Task: estimate the HSE06 on r²SCAN geometries result for an O atom (bonded to 3 Zn; to 4 Zn without the defect; 2.69 Å from the defect) at interstitial H (charge +1; as a hydroxyl; nearest metals Zn at 2.3 Å, In at 2.6 Å, Ga at 2.6 Å, Zn at 2.7 Å and In at 3.0 Å) in amorphous InGaZnO$_{4}$ cooled from the melt at 270 K/ps (remark: such values missed their lab check; a learned potential made the glass).
Answer: quadrupole coupling C_Q of ¹⁷O 6.46 MHz